DFT results

RPBE//rev-vdW-DF2 gives cyclo[CH(O)CH$_2$CHCHCHCH]* → cyclo[CH(O)CHCHCHCHCH]* + H* on Rh(111) (remark: the saddle is mainly another motion than the bond's breaking) an activation barrier from the adsorbed reactant of 0.46 eV.
PBEsol ΔSCF on r2SCAN+rVV10 geometries gives a surface Zn atom (bonded to 5 O; 1.1 Å below the surface's top heavy atom; one of 6 alike) of hydroxylated wurtzite ZnO(0001) (5.6 bridging OH/nm²) (remark: the slab has an unscreened polarization field; its calibration, in a metal, may not carry over) a core-level Zn 2p3/2 binding energy (from the vacuum level, calibrated to one measured line) of 1024.43 eV.
r2SCAN gives a freestanding 1.12-nm-thick (110)-oriented thin film of cubic Mo (space group Im-3m, #229) (5 atomic layers, with 7.1 Cl atoms/nm² adsorbed in an ordered layer on the top face, 300 K, current along [1-1-1]) (remark: not checked against measurements; the adsorbed atoms are so close that they probably repel and overlap) a ballistic conductance per width (Fermi level shifted by -0.2 eV) of 14.8 G₀/nm, a ballistic conductance per width (Fermi level shifted by -0.1 eV) of 14.4 G₀/nm, a ballistic conductance per width (Fermi level shifted by +0.1 eV) of 14.5 G₀/nm and a ballistic conductance per width (Fermi level shifted by +0.2 eV) of 16.9 G₀/nm.
r2SCAN predicts that a freestanding 3.06-nm-thick (111)-oriented thin film of cubic NiAl (space group Pm-3m, #221) (37 atomic layers, both faces Al-terminated, 300 K, current along [10-1], by projection on atomic spheres) has a share of the ballistic conductance (layer 19 from the top, Al) of 0.5 %.
PBEsol predicts that Ba (space group Fm-3m) (r2SCAN structure) (remark: the lattice has imaginary phonons at 295 K in one or more functionals) has a ballistic conductance per area (across the (001) plane) of 0.251 ×10¹⁵ S/m², a ballistic conductance per area (across the (110) plane) of 0.257 ×10¹⁵ S/m² and a ballistic conductance per area (across the (111) plane) of 0.252 ×10¹⁵ S/m².
r2SCAN on HSE06 geometries gives the Ga-vacancy pair (Ga$_{\mathrm{Si}}$–V$_{\mathrm{Si}}$) in diamond cubic Si (charge -1, spin 1, about C3v symmetry, nucleus: Si with 4 Si at 2.36 to 2.37 Å, 3.97 Å from the atom with the most spin, mean of 6 alike) a net spin on the atom (in its Voronoi cell) of 0.032 electrons.
PBE0-D3(BJ)//ωB97X-D3(BJ) predicts that the gas-phase addition RuOF4 + H2O → Ru(OH)2F4 (remark: not checked against measurements; spin-contaminated) has an activation enthalpy at 298 K (from separated reactants, singlet path) of 134.7 kJ/mol.
PBEsol gives a single Cu adatom on bare TaC(100) (unreacted with the surface) (remark: the same calculation in r2SCAN+rVV10 missed its lab check) a binding energy against the free atom (positive if bound) of 2.61 eV.
optB88-vdW//r2SCAN+rVV10 gives the reaction N-H* + WCl5 → N-WCl4* + HCl at a full inhibitor layer of acetic acid (bound by AcOH + NH2* → C2H3O2* + NH3; 4.3 per nm²) on amorphous Si3N4 with 4.3 NH2 and 4.3 NH per nm² (1.16 nm² cell) (remark: not checked against measurements; its edge-sharing tetrahedra may be unusually reactive; one patch of a glass that a learned potential made; the slab has a lower form) a transition-state energy (relative to the separated reactants) of 0.64 eV, an activation barrier (from the adsorbed state) of 1.71 eV, a shift of the transition-state energy by the inhibitor (inhibited less uninhibited surface, each at its best site) of 2.13 eV, a reaction energy (from the separated reactants to the adsorbed products) of -0.83 eV and a reaction energy (from the separated reactants to the separated products) of -0.24 eV.
r2SCAN ΔSCF on r2SCAN+rVV10 geometries gives a Cl atom (bonded to Si; one of 4 alike) of intact adsorbed Si2Cl6 on clean (0001)-oriented α-Al$_2$O$_3$ surface (coverage 0.73 per nm²) (remark: not checked against measurements; at best metastable, as a reacted form is lower) a core-level Cl 2p3/2 binding-energy shift (relative to Cl bonded to Si in gaseous Si2Cl6) of -0.21 eV, an initial-state part of the Cl 2p3/2 shift (relative to Cl bonded to Si in gaseous Si2Cl6) of 0.68 eV and a final-state (screening) part of the Cl 2p3/2 shift (relative to Cl bonded to Si in gaseous Si2Cl6) of -0.89 eV.
r2SCAN gives substitutional Hf on the Ta site in amorphous Ta$_4$N$_5$ (mean over sites) (remark: not checked against measurements; a learned potential made the glass; sites were chosen for an easy hop of the host's atom) a binding energy to a neighbouring Ta vacancy (positive if they attract) of 0.16 eV, a barrier to hop into a neighbouring Ta vacancy of 0.71 eV and an activation energy of the vacancy hop relative to Ta's own (barrier difference less binding) of -0.36 eV.
ωB97M-V//ωB97X-D3(BJ) predicts that gaseous Nb(NtBu)Cl2 (name: (tert-butylimido)dichloroniobium) has a change in the cation's energy on relaxing from the neutral's geometry of -0.41 eV.
r2SCAN+rVV10//rev-vdW-DF2 gives the reaction Ru(C2H4)Cp(CO)2* → RuCp(CO)2* + C2H4* on Ru(10-11) (remark: the same calculation in rev-vdW-DF2 missed its lab check; a ligand is bound by another atom than usual; DFT didn't follow the whole path) an activation barrier from the adsorbed reactant of 0.59 eV.
PBEsol on r2SCAN+rVV10 geometries gives a shorted capacitor of wurtzite Al0.67Sc0.33N (0001) between Pt(111) electrodes (8 cation planes thick, ordered alloy with zigzag chains of the rarer cation, fcc Pt strained to fit the film, abrupt single-domain model, with Mg in place of all the outermost cations at its top interface, polarized away from the top interface) (remark: not checked against measurements) an out-of-plane electric field in the film (negative if it opposes the polarization) of 0.0 MV/cm.
r2SCAN+rVV10 gives a surface Ti atom (bonded to H and 8 Si; level with the adsorbate-free surface's top heavy atom) beside intact adsorbed AlEt3 on clean (001) face of TiSi$_2$ in the C54 structure (coverage 0.64 per nm²) (remark: the thin slab distorts; the surface is metastable, as it has a lower form) a bond length Ti-H of 2.19 Å, a shortest bond length Ti-Si of 2.56 Å and a longest bond length Ti-Si of 2.86 Å.
r2SCAN on r2SCAN+rVV10 geometries gives an N atom (in C2H6N; bonded to 2 C, and to 2 La of the surface) of the adsorbed product of the step SiMe3(NMe2) → SiMe3* + NMe2* on pristine hexagonal La$_2$O$_3$(0001) (coverage 0.83 per nm²) (remark: the product may have lower forms) a Bader charge of N (ground state) of -1.25 e.
ωB97M-V//PBE0-D3(BJ) gives the gas-phase reaction Hf(MeCp)H3 → Hf(MeCp)H2 + H (remark: not checked against measurements) a bond dissociation enthalpy at 298 K of 334.7 kJ/mol, a Gibbs energy of reaction at 298 K and 1 bar of 296 kJ/mol, a Gibbs energy of reaction at 500 K and 1 bar of 269 kJ/mol and a Gibbs energy of reaction at 700 K and 1 bar of 242 kJ/mol.
r2SCAN predicts that a Zn atom (bonded to 5 O; to 4 O without the defect; 3.77 Å from the defect) at an O vacancy (charge +2; the missing O was bonded to 1 In, 1 Ga and 1 Zn; nearest metals In at 2.1 Å, Ga at 2.3 Å, Zn at 2.4 Å, In at 3.0 Å and In at 3.4 Å) in am-InGaZnO$_4$ (remark: not checked against measurements; a learned potential made the glass; without the cell's charged background, about 0.2 eV higher per unit of positive charge; with the core hole its sign may differ) has an initial-state Zn 1s binding-energy shift (relative to its element's mean in the defect-free film) of 0.38 eV and an initial-state Zn 1s binding-energy shift (relative to the same atom without the defect) of -0.15 eV.
r2SCAN+rVV10 gives the reaction Al-N + HCl → Al-Cl + H-N of one molecule with one Al-N bond in AlN in non-crystalline form (lowest found in a search over such bonds) (remark: this method missed its lab check on reaction energies; a learned potential made the glass; the search is unsure in glasses with a metal; the attacked bond doesn't fully break) a reaction energy (from the free gas and the empty glass, negative if favourable) of -0.74 eV.
CCSD(T)//ωB97X-D3(BJ) gives the gas-phase ion-pair formation e⁻ + TiCl3(NHMe) → TiCl2(NHMe)⁺ + Cl⁻ + e⁻ (remark: not checked against measurements; some of this molecule's thresholds have a large triples correction) a thermochemical threshold energy at 0 K of 8.38 eV.
rev-vdW-DF2//r2SCAN+rVV10 predicts that atomic Cl adsorbed on a free sheet of graphene (coverage 0.77 per nm²) (remark: not checked against measurements) has an adsorption energy (negative if bound) of -0.99 eV and an adsorption energy (against half a free Cl2 molecule) of 0.42 eV.
HSE06 + transition-state theory with a kT/h prefactor gives oxygen vacancy near the GeO$_2$/Ge(001) interface (2.1 Å into the amorphous GeO2 from interface 1, total charge 0, reaction: Ge-Ge + H2 → Ge-H + H-Ge) (remark: one path at one site in one model; may include a change elsewhere in the stack; not checked against measurements) a log10 of the zero-point-corrected forward rate per second (at 125 °C) of -20.1, a log10 of the zero-point-corrected forward rate per second (at 400 °C) of -6.4, a log10 of the zero-point-corrected reverse rate per second (at 125 °C) of -11.2 and a log10 of the zero-point-corrected reverse rate per second (at 400 °C) of -1.1.
ωB97M-V/SMD//B3LYP-D4 with 12 explicit outer waters predicts that the addition of H$_2$O to aqueous [Ge(H$_3$SiO$_4$)(OH)$_3$] with loss of H⁺ to form [Ge(H$_3$SiO$_4$)(OH)$_4$]⁻ (ligand, in any protonation state: silicate) (remark: this method missed its lab check; the method's mean absolute error on like measurements is 1.6 log units) has a pKa at 25 °C of 8.2 and a standard Gibbs energy of reaction at 25 °C of 46.5 kJ/mol.
PBEsol gives a rocksalt SrO/BaO (110) superlattice (2 and 2 cation planes in turn, stress-free, space group Pmmn) (remark: not checked against measurements) a theoretical band gap of 2.1 eV.